Crystal	Symmetry	measured	Method	Result
orthorhombic SrSb₂Te₄	Cmcm, orthorhombic	-	r2SCAN	density 5.76 g/cm^3; formation energy with respect to competing phases 84 meV atom⁻¹; cohesion energy 2.87 eV/atom
tetragonal Cr₇Ge	P4/nmm, tetragonal	-	r2SCAN	density 6.94 g/cm^3; formation energy with respect to competing phases 17 meV atom⁻¹; cohesion energy 3.52 eV/atom; total DOS at the Fermi energy 0.33 per eV per atom
monoclinic Sc₃O₄	P2₁/c, monoclinic	-	r2SCAN	density 3.64 g/cm^3; formation energy with respect to competing phases 65 meV atom⁻¹; cohesion energy 6.96 eV/atom
CaC2	P42/mnm	CaC2 (I4/mmm): density 2.22 g/cm³ (specific gravity)	r2SCAN	density 2.06 g/cm^3; formation energy with respect to competing phases 139 meV atom⁻¹; cohesion energy 5.86 eV/atom
orthorhombic PrZn₃WN₅	Pna2₁, orthorhombic	-	r2SCAN	density 7.17 g/cm^3; formation energy with respect to competing phases 72 meV atom⁻¹
triclinic K₄FeTe₃	P1, triclinic	-	r2SCAN	density 3.28 g/cm^3; formation energy with respect to competing phases 6 meV atom⁻¹; cohesion energy 2.85 eV/atom; total DOS at the Fermi energy 0.14 per eV per atom
rhombohedral Cu₃Ga₂P₄	R-3m, rhombohedral	-	r2SCAN+rVV10	density 4.95 g/cm^3; formation energy with respect to competing phases 84 meV atom⁻¹; cohesion energy 3.84 eV/atom; total DOS at the Fermi energy 0.28 per eV per atom
La2PdSiO6	P2/m	-	r2SCAN	density 6.21 g/cm^3; formation energy with respect to competing phases 113 meV atom⁻¹; cohesion energy 6.25 eV/atom
MgMo2Se7	P1	-	r2SCAN+rVV10	density 5.62 g/cm^3; formation energy with respect to competing phases 258 meV atom⁻¹; cohesion energy 3.77 eV/atom
tetragonal calcium sulfate (CaSO₄)	I-4, tetragonal	CaSO4 (Cmcm): cohesive energy 4.9883 eV per atom (298.15 K, enthalpy of atomisation at 298 K); CaSO4 (anhydrite, Cmcm): density 3 g/cm³	r2SCAN	density 2.98 g/cm^3; cohesion energy 4.99 eV/atom
tetragonal ZnGaAlO₄	P4₁22, tetragonal	-	r2SCAN	density 5.47 g/cm^3; formation energy with respect to competing phases 44 meV atom⁻¹; cohesion energy 5.16 eV/atom
cubic Mg₂CoH₇	Fm-3m, cubic	-	r2SCAN	density 2.91 g/cm^3; formation energy with respect to competing phases 154 meV atom⁻¹; cohesion energy 2.55 eV/atom